First-principles data

4H-SiC, F-N pair (F$_\text{C}$–N$_\text{C}$), 4H polytype, charge -1, spin 1/2, on the hexagonal site of C and the quasi-cubic site of C, about C1 symmetry
functional: HSE06
total spin-up minus spin-down population of the C atoms: 0.27 electrons
total spin-up minus spin-down population of the F atoms: 0.03 electrons
total spin-up minus spin-down population of the N atoms: 0.00 electrons
total spin-up minus spin-down population of the Si atoms: 0.70 electrons